Simulation summary

r2SCAN+rVV10 predicts that a gain peak (mostly the O-H stretch of weakly hydrogen-bonded OH bonded to Si) in the infrared difference spectrum (after less before, reacting groups only, field normal to the surface, 20 cm-1 line width) of the step O-H* + GaMe3 → O-GaMe2* + CH4 on α-cristobalite SiO2(101) slab bearing 4.9 single silanols (≡Si-OH) per square nanometer of surface (1.6 nm² cell) (remark: such values missed their lab check in r2SCAN+rVV10; the product may have lower forms) has an ω_harm of 3636 1/cm.